* CdMg2As2 (Fdd2): r2SCAN+rVV10 bulk modulus 56 GPa